First-principles data

H-terminated Si(100)-(2×1) with one H per dimer atom, reaction Si-H* + Cu(acac)2 → Si-Cu(acac)* + Hacac (ligand exchange on a hydrogen-ended surface), 1.18 nm² cell
functional: r²SCAN+rVV10
d(Cu-Si) of the new bond, product: 2.24 Å